At the PBEsol+SOC level, V2N in I41/amd shows a volume of 10.4 Å³/atom.
According to r²SCAN, Sc3TiPd4 in I4/mmm (-2% biaxial strain in the (001) plane) has a volume of 17.2 Å³/atom.
According to r2SCAN+rVV10, AgNi3Cu2 in P-3m1 has a volume of 11.7 Å³/atom.
According to LDA, Mo2STe3 in No. 187 (P3m1 ordering, 12% unlike pairs) has a volume of 22.1 Å³/atom.
According to GGA-PBEsol, MnIrZn4 in C2/m (+1% uniaxial strain along [100]) has a volume of 13.4 Å³/atom.
At the GGA-PBEsol level, Ba2CuNi3P8 in No. 115 (under uniaxial strain of -2.4% in the [110] direction) shows a volume of 17.3 Å³/atom.
At the SevenNet-0 (machine-learned potential) level, Mn2FeCoP4 in No. 82 (remark: doubtful: it relaxed to a cell whose proportions differ from the given one's by over 8%) shows a volume of 16.9 Å³/atom.
According to OFR2, TaMnPd6 in No. 123 (under 10 GPa pressure) has a volume of 14.1 Å³/atom.
At the PET-OMat-S (machine-learned potential) level, Fe4Ti3Si in No. 229 (under 5 GPa pressure) shows a volume of 11.9 Å³/atom.
At the PET-OMat-S (machine-learned potential) level, ScMnTiSi2 in No. 12 shows a volume of 15.4 Å³/atom.
At the CHGNet 0.3.0 (machine-learned potential) level, Hg3ZnTe4 in R3m shows a volume of 34.8 Å³/atom.
At the r²SCAN level, YNbN2 in No. 194 shows a volume of 12.2 Å³/atom.
At the GGA-PBEsol level, Ti3Co2Ni in C2/c shows a volume of 13.0 Å³/atom.
According to HSEsol, MgZrIrAl in No. 216 has a volume of 16.1 Å³/atom.
According to SevenNet-l3i5 (machine-learned potential), Zn4InPbSi2As8 in No. 38 (under uniaxial strain of +2% in the [010] direction) has a volume of 24.7 Å³/atom.
According to GGA-PBEsol, PbGe7SeTe7 in No. 8 (under uniaxial strain of -3% in the [100] direction) has a volume of 26.6 Å³/atom.
According to MS1, MgGa2O4 in No. 160 has a volume of 10.4 Å³/atom.
According to MACE-MPA-0 (machine-learned potential), Y6NbSe12 in R-3 has a volume of 27.1 Å³/atom.
At the GGA-PBEsol level, NiRh7Pd2 in No. 5 ((001) plane strained biaxially by +1.6%) shows a volume of 13.7 Å³/atom.
According to GGA-PBEsol, V3Ni2 in No. 15 has a volume of 11.8 Å³/atom.
According to HSE, ScNi3Ga2 in No. 194 has a volume of 13.5 Å³/atom.
According to SevenNet-l3i5 (machine-learned potential), Rb2TaBr2I4 in No. 139 has a volume of 41.3 Å³/atom.
According to GGA-PBEsol, SrCaLa2CoTe2O12 in No. 146 has a volume of 12.7 Å³/atom.
At the LDA level, UGe2 in No. 65 shows a volume of 18.7 Å³/atom.